Computed values

transition-state theory with Eckart tunneling on r²SCAN-D4//ωB97X-D3(BJ) predicts that the gas-phase ligand exchange TaCl5 + GeH4 → TaHCl4 + GeH3Cl (remark: not checked against measurements) has a log10 of the rate constant in cm³ molecule⁻¹ s⁻¹ (100 °C, high-pressure limit) of -26.2, a log10 of the rate constant in cm³ molecule⁻¹ s⁻¹ (200 °C, high-pressure limit) of -23.4, a log10 of the rate constant in cm³ molecule⁻¹ s⁻¹ (300 °C, high-pressure limit) of -21.5 and a log10 of the rate constant in cm³ molecule⁻¹ s⁻¹ (400 °C, high-pressure limit) of -20.2. PBEsol at r²SCAN's lattice predicts that N on O's site next to N on O's site in anatase TiO2 (I41/amd) (charge +4, C2 symmetry) has a bond length N-N (at the defect) of 1.119 Å. DD-PBE0 predicts that amorphous indium tin oxide (In:Sn = 5:1 in atomic ratio) with interstitial hydrogen (Fermi level at the conduction band edge, relative to ½H2) (remark: a learned potential made the glass; not checked against measurements; some of its traps are shallow in r2SCAN, and may ionise in a larger cell) has a standard deviation over sites of the formation energy (charge -1) of 0.58 eV. r²SCAN+rVV10 predicts that the reaction MeOH → OMe* + H* (dissociative adsorption) on adsorbate-free InP(110) (cell cross-section 1.47 nm² parallel to the surface) has a length of the new H-P bond in the product of 1.42 Å and a length of the new O-In bond in the product of 2.02 Å. DD-RSH-CAM predicts that interstitial potassium (K(i)) in macedonite (lead(II) titanate) (remark: a lower state may be missing; this method missed its lab check) has a highest stable charge of 1 e and a lowest stable charge of 0.00 e. r²SCAN+rVV10 gives the reaction AlMe* → Al* + Me* (further dissociation; following AlMe3 → AlMe2* + Me* and then AlMe2* → AlMe* + Me*; the grafted Al is bonded to four W of the surface) on bare W(110) (1.13 nm² cell) a Al-C distance at the transition state (a bond that the reaction breaks) of 2.21 Å and a lower bound on the transition state's imaginary frequency of 100 cm-1. r²SCAN predicts that a Ga atom (bonded to 4 O; 2.84 Å from the defect) at an O vacancy (charge +2; the missing O was bonded to 1 In and 2 Ga; nearest metals Ga at 2.1 Å, Ga at 2.4 Å, Ga at 2.8 Å, In at 3.2 Å and Ga at 3.4 Å) in a-In-Ga-O (cation ratio In:Ga = 1:2) (remark: not checked against measurements; a learned potential made the glass; includes a lasting rearrangement of the glass; without the cell's charged background, about 0.2 eV higher per unit of positive charge; with the core hole its sign may differ) has an initial-state Ga 1s binding-energy shift (relative to its element's mean in the defect-free film) of 0.13 eV and an initial-state Ga 1s binding-energy shift (relative to the same atom without the defect) of 0.26 eV. LAK with a full core hole on r²SCAN geometries gives an O atom (neighbours Ga at 1.84 Å (which has 4 O), Ga at 1.87 Å (4 O), Zn at 2.06 Å (2 O); 3.32 Å from the defect) at an O vacancy (charge 0; the missing O was bonded to 2 Ga and 2 Zn; nearest metals Zn at 1.6 Å, Zn at 1.6 Å, Ga at 1.9 Å, Ga at 2.5 Å and Ga at 3.5 Å) in a-Ga-Zn-O (cation ratio Ga:Zn = 2:1) (remark: such values missed their lab check; a learned potential made the glass) a shift of the onset of the O K-edge absorption (relative to the same atom without the defect) of -0.46 eV and a shift of the centroid of the O K-edge absorption (relative to the same atom without the defect) of -0.06 eV. HSE06 gives nickel on the hafnium site (NiHf) in hafnium(IV) silicate (I4_1/amd) (charge -2, spin 1, about C2v symmetry, nucleus: Ni with 6 O at 2.07 to 2.20 Å, part of the defect and with the most spin) (remark: not checked against measurements) a quadrupole coupling eQVzz/h of ⁶¹Ni of -13.9 MHz and a field-gradient asymmetry η of 0.38. DD-r²SCAN predicts that the tellurium–tellurium complex (TeSi–TeSi) in diamond cubic elemental silicon (total magnetic moment 1 μB for q = +1 and 0 μB for q = 0) (remark: depends on the cell's size; such barriers missed their lab check, and real ones can be far lower) has a Marcus capture barrier (electron capture at charge +1) of 0.23 eV. RPBE//rev-vdW-DF2 gives *MoI4 → *MoI3 + *I on Mo(110) predosed with silicon to 10.7 atoms nm⁻² (1.12 nm² of surface per periodic cell) (remark: an adsorbed state may be short-lived) an activation barrier from the adsorbed reactant of 0.03 eV. HSE06-D3(BJ)//r²SCAN+rVV10 gives the etch step (*GeH)(*Si)2Si(OH) + HF(g) + HF(g) → (*GeH)(*Si)SiF(OH) + *SiH + HF(g) (HF breaking the Si-Si back bond, with a second HF as the proton's relay) on Si0.5Ge0.5(100) with each Si–Ge dimer capped by OH at Si and H at Ge, alternating sides along the row (central Si, starting bonds to O/Si/Si/Ge = 1.66/2.35/2.36/2.47 Å, dissociation of the 2.35 Å bond, 1.22 nm² per cell) (remark: its k-points omit Γ, so the gap may be too wide; one random arrangement of the alloy) a theoretical gap of the thin slab with its surface states (before the step) of 1.89 eV, a highest occupied level of the slab (before the step, relative to vacuum) of -4.99 eV, a lowest unoccupied level of the slab (before the step, relative to vacuum) of -3.10 eV, a theoretical gap of the thin slab with its surface states (after the step, with any gaseous product gone) of 2.05 eV, a highest occupied level of the slab (after the step, with any gaseous product gone, relative to vacuum) of -5.22 eV and a lowest unoccupied level of the slab (after the step, with any gaseous product gone, relative to vacuum) of -3.17 eV. RPBE//r²SCAN+rVV10 gives the reaction C2H5* + H* → C2H6(g) (recombinative desorption) at two top atoms that face each other across a trough (Ga-C2H5 and As-H) on otherwise adsorbate-free GaAs(110) surface (cell cross-section 1.35 nm² parallel to the surface) (remark: r2SCAN+rVV10 missed its lab check on barriers) an activation barrier of 1.09 eV and a reverse barrier (from the adsorbed products) of 2.07 eV. harmonic transition-state theory on r²SCAN+rVV10//rev-vdW-DF2 predicts that SiI3CH3(ads) → CH3(ads) + SiI3(ads) on C54-TiSi2(131), Si/Ti-terminated, Miller indices referred to axes a < b < c (remark: the same calculation in rev-vdW-DF2 missed its lab check on barriers; an adsorbate has partly split; it probably has a faster way to split; only an estimate, as no saddle converged) has a log10 of the forward rate constant in s⁻¹ (200 °C) of 5.5, a log10 of the forward rate constant in s⁻¹ (300 °C) of 6.7 and a log10 of the forward rate constant in s⁻¹ (400 °C) of 7.6. LDA on rescaled PBEsol geometries predicts that a kink in the [1-11]-directed step bounding the (110) terrace of ruthenium monoaluminide (Pm-3m) (ideal (1×1) termination, via the high-index (6 5 -2) and (10 7 -2) faces with a kink every 8.6 and 12.0 Å and 8.0- and 8.9-Å-wide terraces, averaged over its four kinds of kink) (remark: the same calculation in r2SCAN+rVV10 missed its lab check; not converged with the slab's thickness or the k-mesh; negative in at least one functional, perhaps from numerical error or the kinks' interaction; may include a rearrangement that the flat terrace's cell can't make) has a kink formation energy of 243 meV. RPBE on rescaled r²SCAN geometries gives a free-standing 1.16 nm thick (0001) film of Ti (P63/mmc) (5 atomic layers) (remark: not checked against measurements) an excess energy over the bulk crystal (0 K) of 0.340 eV/atom and an excess energy per nominal surface area (0 K) of 1.79 J/m². r²SCAN predicts that vacancy-assisted lanthanum migration in iridium(IV) oxide (P4_2/mnm) (substitutional on the Ir site, paired with an Ir vacancy, chemical potentials limited by the elemental phases or spontaneous vacancy formation, competing compounds neglected) (remark: this method missed its lab check; a structure wasn't relaxed in its final electronic state; diffusion in real samples may be far faster) has an activation energy of diffusion with equilibrium vacancies (Ir-rich) of 7.39 eV and an activation energy of diffusion with equilibrium vacancies (O-rich) of 4.53 eV. PBEsol at r²SCAN's lattice predicts that the sodium–hydrogen complex (Na(Sn)–H(i)) in tetragonal tin(II) oxide (charge 0, C1 symmetry, local vibrational mode: the highest of 3, mainly a stretch of O-H) has a harmonic wavenumber of 3232 cm-1. transition-state theory with Eckart tunneling on ωB97M-V//ωB97X-D3(BJ) gives the formation of [IrH(GeH3)(acac)(CO)2] by gas-phase oxidative addition of GeH4 to [Ir(acac)(CO)2] (acac: acetylacetonate) (remark: this method missed its lab check on rates; may be far slower at low pressure) a log10 of the rate constant in cm³ molecule⁻¹ s⁻¹ (100 °C, high-pressure limit) of -22.9, a log10 of the rate constant in cm³ molecule⁻¹ s⁻¹ (200 °C, high-pressure limit) of -20.9, a log10 of the rate constant in cm³ molecule⁻¹ s⁻¹ (300 °C, high-pressure limit) of -19.6 and a log10 of the rate constant in cm³ molecule⁻¹ s⁻¹ (400 °C, high-pressure limit) of -18.6. r²SCAN+rVV10 predicts that the removal of one surface atom as CI4(g) on 4H-SiC(0001), with one H on each top Si atom, after replacing 12.2 H per nm² by I (0.98 nm² cell) (remark: not checked against measurements; a rebuilt layer, which a real surface needn't reach; an upper bound; on the hexagonally stacked one of this polytype's two terraces) has a removal energy (at the easiest site found, with any ligands taken from the surface) of 4.29 eV. G0W0@ωB97X-D3(BJ)//ωB97X-D3(BJ) gives gaseous GaMe3(NH3) (name: amminetrimethylgallium) (remark: not checked against measurements) a binding energy of occupied level 2 (counted from the highest, with levels of like energy grouped) of 11.3 eV, a binding energy of occupied level 3 (counted from the highest, with levels of like energy grouped) of 13.0 eV, a binding energy of occupied level 4 (counted from the highest, with levels of like energy grouped) of 13.3 eV, a binding energy of occupied level 5 (counted from the highest, with levels of like energy grouped) of 14.6 eV, a binding energy of occupied level 6 (counted from the highest, with levels of like energy grouped) of 18.2 eV and a binding energy of occupied level 7 (counted from the highest, with levels of like energy grouped) of 21.0 eV. r²SCAN+rVV10 on r²SCAN geometries gives an extra Rh atom in amorphous ZrSiO4 (charge +3, Fermi level at mid-gap, mean over cells' lowest sites) (remark: not checked against measurements; a learned potential made the glass) a solution energy (against bulk Rh) of 3.20 eV and a solution energy (against a free Rh atom) of -2.59 eV. PBE0-D3(BJ)//ωB97X-D3(BJ) predicts that the gas-phase dissociative ionization e⁻ + PtMe2(PMe3) → PtMe(PMe3)⁺ + CH3 + 2 e⁻ (remark: not checked against measurements) has a thermochemical threshold energy at 0 K of 8.31 eV. rev-vdW-DF2 predicts that CO on the Al/Rh-terminated (110) surface of RhAl at an initial Al(CH3) coverage of 4.0 nm⁻² (1.01 nm² of surface per periodic cell) has a net Bader charge on the adsorbate of -0.24 e, a work function change on adsorption of 0.09 eV and a highest harmonic wavenumber of the adsorbate of 1951 cm-1. ωB97M-V//r²SCAN+rVV10 gives the ligand transfer F* + Zn(C2H5)2 → C2H5* + ZnF(C2H5), which hands C2H5 to a top La atom (originally bonded to 9 F) on LaF3(0001) (1.33 nm² cell) (remark: not checked against measurements) an adsorption energy before reaction (negative if bound) of -0.80 eV, a reaction energy (from the separated reactants to the separated products) of 1.78 eV, a reaction energy (from the separated reactants to the adsorbed products, before desorption) of 0.84 eV and a desorption energy of the gaseous product of 0.94 eV. r²SCAN predicts that interstitial platinum (Pt(i)) in columbium carbide (Fm-3m) (remark: not checked against measurements; it pushes an atom of C off its site) has a solution energy (against bulk Pt) of 7.26 eV. rev-vdW-DF2 on r²SCAN+rVV10 geometries predicts that one Se atom on free-standing monolayer h-BN with a six-atom hole (one ring) (remark: barely checked against measurements) has a binding energy (at its deepest site, against the free atom, positive if bound) of 5.67 eV and an energy relative to an adatom on the pristine sheet (at its deepest site) of -5.00 eV. rev-vdW-DF2 gives SiH3SiH2 adsorbed on Si-terminated NbSi2(10-12) precovered with 6.5 Br per nm² (1.53 nm² cell) (remark: this method missed its lab check on clean surfaces; the surface itself rearranges; the layer rearranges into a higher form than its reference, and a lower one may exist; an adsorbed state may be short-lived; the clean surface was searched harder than the layer) a change in adsorption energy from the clean surface (positive if weaker) of 0.94 eV. r²SCAN gives C on O's site with added H near the interface of amorphous SiO2 on amorphous InGaZnO4 (model 2) (1.9 Å into the amorphous InGaZnO4 from interface 1) (remark: one site in one model; one charge is only metastable; the glass itself may hold the carrier; includes a wider rearrangement of the stack; its depth differs with its charge; the same calculation in HSE06 missed its lab check) a transition level above valence band of amorphous InGaZnO4 (+3/+2) of 2.07 eV. LC-ωPBE-D3(BJ)/SMD//B3LYP-D4 gives H3O⁺-mediated Ti–O bond hydrolysis in Ti(OH)3–OTi(OH)3 (TiO2 cluster model) in aqueous solution (hydrolysis in 1 M etchant with 6 extra explicit solvent waters) (remark: this method missed its lab check; includes the metal's uptake of water; the metal may hold too few waters; forms with a further bridge, which can be much lower, were left out) a Gibbs energy of the reactant complex relative to the separated reactants (25 °C) of -33.1 kJ/mol, a Gibbs energy of the transition state relative to the separated reactants (Ti-O breaks, 25 °C) of 10.3 kJ/mol and a Gibbs energy of the product complex relative to the separated reactants (25 °C) of 5.3 kJ/mol. TASK on r²SCAN geometries predicts that F-43m ZnTe containing 2.8×10²⁰ cm⁻³ of As_Te defects (1.56% of Te sites) (neutral dopant repeated periodically, cell clamped at the dopant-free r2SCAN+rVV10 lattice, SO coupling ignored) (remark: the same calculation in HSE06 missed its lab check) has a theoretical change in the band gap (undoped host with as many holes in jellium) of 0.000 eV, a rise of the absorption edge (undoped host with as many holes in jellium) of 0.199 eV, an optical effective mass (undoped host with as many holes in jellium) of 0.508 m_e and a unscreened plasma energy (undoped host with as many holes in jellium) of 0.869 eV. RPBE on rescaled r²SCAN geometries gives I bound to a monovacancy in platinum (Fm-3m) (I coordination: 12 Pt, incl. E_f(vacancy), I source: I2 gas) (remark: not checked against measurements; run without spin, though r2SCAN would give the crystal moments) a solution energy (without zero-point energy) of 2.52 eV and a solution energy (with zero-point energy from r2SCAN) of 2.53 eV.